Computed values

According to DFT (LDA), Ruddlesden-Popper-type Sr2TiO4 with lead substituting for 4 of the strontium atoms in 4 formula units (lowest arrangement found, stress-free, space group P21/m, the ideal Ruddlesden-Popper cell's axes a ≤ b, single domain at 0 K and fixed strain) (remark: the same calculation in r2SCAN+rVV10 missed its lab check) has a mean zero-frequency dielectric permittivity ε(0) of 36.2, a static dielectric constant along a of 57.0, an εb(0) of 26.2 and a total (ionic + electronic) dielectric constant in the c direction of 25.5.
According to DFT (LDA), tetragonal HfO2 (P42/nmc) whose cation sites are 6.25% Gd and 3.12% Ce and whose O sites are 1.56% vacant for charge compensation (stress-free, one quasi-random Hf29Gd2CeO63 cell) (remark: the same calculation in r2SCAN+rVV10 missed its lab check; the cell is held, and may deform if free; linear only in small fields) has a mean static k value at fixed strain of 38.1, a smallest principal component of the clamped static dielectric tensor of 23.0, an intermediate principal static dielectric constant at constant strain of 38.4 and a highest principal static relative permittivity at constant strain of 52.9.
According to DFT (LDA), Ruddlesden-Popper-type Sr2TiO4 with calcium substituting for 2 of the strontium atoms in 4 formula units (lowest arrangement found, stress-free, space group Cmm2, the ideal Ruddlesden-Popper cell's axes a ≤ b, single domain at 0 K and fixed strain) (remark: the same calculation in r2SCAN+rVV10 missed its lab check; a very soft mode makes the permittivity uncertain along one axis; its symmetry isn't settled) has a mean zero-frequency dielectric permittivity ε(0) of 57.0, a static dielectric constant along a of 64.5, an εb(0) of 87.3 and a total (ionic + electronic) dielectric constant in the c direction of 19.2.
According to DFT-PBEsol, tetragonal (P42/nmc) HfO2 with Gd on 12.5% of the cation sites, Ge on 6.25% of the cation sites and compensating vacancies on 3.12% of the O sites (stress-free, one quasi-random Hf26Gd4Ge2O62 cell) (remark: the same calculation in r2SCAN+rVV10 missed its lab check; the tetragonal cell is distorted, and is tetragonal only on average) has a mean static k value at fixed strain of 33.8, a smallest principal component of the clamped static dielectric tensor of 26.6, an intermediate principal static dielectric constant at constant strain of 31.3 and a highest principal static relative permittivity at constant strain of 43.6.